Simulation summary

[HSE06] cuprite (copper(I) oxide), copper-site nickel (Ni_Cu), with the pure elements as reservoirs (remark: a hybrid suits this metal reservoir poorly; not checked against measurements): formation energy with the Fermi level at midgap = -0.08 eV, preferred defect charge q with the electron chemical potential at mid-gap = 0.00 e, formation energy E_f of the defect with charge +1 for a Fermi level at the top of the valence band = -0.38 eV, formation energy E_f of the defect with charge 0 for a Fermi level at the top of the valence band = -0.08 eV, formation energy E_f of the defect with charge -1 for a Fermi level at the top of the valence band = 1.87 eV
[rev-vdW-DF2 with HSE06 band edges] rhombohedral molybdenum disulphide, sulfur-site tin (Sn_S), on the 3a site with 3 Mo neighbours at a mean 2.40 Å, with the pure elements as reservoirs (remark: not converged with the cell's size; not checked against measurements): formation energy with the Fermi level at midgap = 2.81 eV, preferred defect charge q with the electron chemical potential at mid-gap = -1 e
[HSE06] 2H-molybdenum ditelluride (P6_3/mmc), molybdenum-site titanium (Ti_Mo), with the pure elements as reservoirs (remark: a hybrid suits this metal reservoir poorly; not checked against measurements): formation energy with the Fermi level at midgap = -0.94 eV, preferred defect charge q with the electron chemical potential at mid-gap = -1 e, formation energy E_f of the defect with charge 0 for a Fermi level at the top of the valence band = -0.68 eV, formation energy E_f of the defect with charge -1 for a Fermi level at the top of the valence band = -0.33 eV, formation energy E_f of the defect with charge -2 for a Fermi level at the top of the valence band = 0.40 eV
[HSE06] 2H-tungsten disulphide (P6_3/mmc), sulfur-site tin (Sn_S), with the pure elements as reservoirs (remark: not checked against measurements): formation energy with the Fermi level at midgap = 3.68 eV, preferred defect charge q with the electron chemical potential at mid-gap = -1 e, formation energy E_f of the defect with charge 0 for a Fermi level at the top of the valence band = 3.84 eV, formation energy E_f of the defect with charge -1 for a Fermi level at the top of the valence band = 4.47 eV, formation energy E_f of the defect with charge -2 for a Fermi level at the top of the valence band = 5.59 eV
[r2SCAN with HSE06 band edges] HZO (HfZrO4) (Cmmm), hydrogen interstitial (H_i), with the pure elements as reservoirs (remark: a lower state may be missing; not checked against measurements): formation energy with the Fermi level at midgap = -0.05 eV, preferred defect charge q with the electron chemical potential at mid-gap = 1 e
[rev-vdW-DF2 with HSE06 band edges] rhombohedral YOF (R-3m), N on F's site, with the pure elements as reservoirs (remark: not checked against measurements): formation energy with the Fermi level at midgap = 7.26 eV, preferred defect charge q with the electron chemical potential at mid-gap = -2 e
[rev-vdW-DF2 with HSE06 band edges] 2H-tungsten diselenide (P6_3/mmc), selenium-site arsenic (As_Se), with the pure elements as reservoirs (remark: not checked against measurements): formation energy with the Fermi level at midgap = 1.02 eV, preferred defect charge q with the electron chemical potential at mid-gap = -1 e
[r2SCAN+rVV10 with HSE06 band edges] gallium antimonide-I, molybdenum interstitial (Mo_i), with the pure elements as reservoirs (remark: an unsure finite-size correction; a lower state may be missing; not checked against measurements): formation energy with the Fermi level at midgap = 3.40 eV, preferred defect charge q with the electron chemical potential at mid-gap = 0.00 e
[rev-vdW-DF2 with HSE06 band edges] α-GeTe (R3m), I on Te's site, with the pure elements as reservoirs (remark: not checked against measurements): formation energy with the Fermi level at midgap = 0.45 eV, preferred defect charge q with the electron chemical potential at mid-gap = 1 e
[HSE06] tetragonal BTO (P4mm), barium-site tin (Sn_Ba), with the pure elements as reservoirs (remark: the perfect host is probably unstable at 0 K; not checked against measurements): formation energy with the Fermi level at midgap = 4.57 eV, preferred defect charge q with the electron chemical potential at mid-gap = 1 e, formation energy E_f of the defect with charge +2 for a Fermi level at the top of the valence band = 1.47 eV, formation energy E_f of the defect with charge +1 for a Fermi level at the top of the valence band = 2.88 eV, formation energy E_f of the defect with charge 0 for a Fermi level at the top of the valence band = 4.60 eV
[HSE06] Al7InN8 (Cm), aluminum-site lanthanum (La_Al), an ordered alloy, on the 2a site with 4 N neighbours at a mean 1.91 Å, with the pure elements as reservoirs (remark: a hybrid suits this metal reservoir poorly; not checked against measurements): formation energy with the Fermi level at midgap = 2.37 eV, preferred defect charge q with the electron chemical potential at mid-gap = 0.00 e, formation energy E_f of the defect with charge +1 for a Fermi level at the top of the valence band = 2.01 eV, formation energy E_f of the defect with charge 0 for a Fermi level at the top of the valence band = 2.37 eV
[r2SCAN with HSE06 band edges] o-hafnia (Pca2_1), hafnium-site manganese (Mn_Hf), with the pure elements as reservoirs (remark: not checked against measurements): formation energy with the Fermi level at midgap = 5.82 eV, preferred defect charge q with the electron chemical potential at mid-gap = -2 e
[HSE06] cubic aluminium phosphide, phosphorus-site arsenic (As_P), with the pure elements as reservoirs (remark: not checked against measurements): formation energy with the Fermi level at midgap = 0.29 eV, preferred defect charge q with the electron chemical potential at mid-gap = 0.00 e, formation energy E_f of the defect with charge 0 for a Fermi level at the top of the valence band = 0.29 eV
[HSE06] α-Ga2O3 (R-3c), Ta on Ga's site, with the pure elements as reservoirs (remark: a hybrid suits this metal reservoir poorly; not checked against measurements): formation energy with the Fermi level at midgap = -3.78 eV, preferred defect charge q with the electron chemical potential at mid-gap = 2 e, formation energy E_f of the defect with charge +2 for a Fermi level at the top of the valence band = -8.42 eV
[HSE06] zircon-type ZrSiO4, zirconium-site arsenic (As_Zr), with the pure elements as reservoirs (remark: a hybrid suits this metal reservoir poorly; not checked against measurements): formation energy with the Fermi level at midgap = 9.67 eV, preferred defect charge q with the electron chemical potential at mid-gap = -1 e, formation energy E_f of the defect with charge +1 for a Fermi level at the top of the valence band = 9.20 eV, formation energy E_f of the defect with charge -1 for a Fermi level at the top of the valence band = 12.89 eV
[r2SCAN with HSE06 band edges + a polaron self-interaction correction] zinc-blende cadmium sulphide (F-43m), cadmium-site copper (Cu_Cd), with the pure elements as reservoirs (remark: not checked against measurements): formation energy with the Fermi level at midgap = 1.52 eV, preferred defect charge q with the electron chemical potential at mid-gap = 0.00 e